DFT results

Hf₂S₃Se₃Ta in Cm, No. 8 by r2SCAN+rVV10 → cell volume per atom 22.7 Å3/atom
HfPd2Se6 in C2/m, -2% biaxial strain in the (010) plane by r2SCAN+rVV10 → first-shell Pd bond distance (max.) 2.547 Å, (010) out-of-plane strain 0.815 %
C₂HfN₅Nb₆ in Imm2, No. 44, under an applied pressure of 4 GPa by PET-MAD-S 1.6 (machine-learned potential) → cell volume per atom 11.0 Å3/atom
C6H8Cl2N2Pd in P2/c by B3LYP → calculated bandgap energy 3.26 eV
CoPtTi₆ in I4/mmm, No. 139 by hybrid DFT (HSE06) → N(E) within ~0.2 eV of EF 0.830 states/eV per atom
Ta4Fe2NiPdSn4 in I-4 by r2SCAN+rVV10 → hole eff. mass (directional harmonic avg.) 1.292 m₀
GeKP in P6₃mc, No. 186 by DFT (PBEsol) → calculated bandgap energy 0.73 eV
Ge₂IrPtSi₂ in R3̄m, No. 166, under biaxial strain of +2.4% in the (0001) plane by DFT-LDA → N(E) within ~0.2 eV of EF 0.253 states/eV per atom
2H-GaS, uniaxially strained by +1.5% along [112̄0], zero transverse strain by r2SCAN+D4 → average electron effective mass 0.48 m₀
BiGaO₂S in P4mm, No. 99 by DFT (r2SCAN) → ΘD (elastic) 339.6 K
NbSSe₇W₃ in P3m1, No. 156, under an applied pressure of 1.5 GPa by rev-vdW-DF2 → N(E) within ~0.4 eV of EF 0.244 states/eV per atom
Ag₃Se₄V in Imm2, No. 44 by BEEF-vdW (remark: doubtful: it includes the strain energy of another functional's geometry) → ΔHf -0.18 eV per atom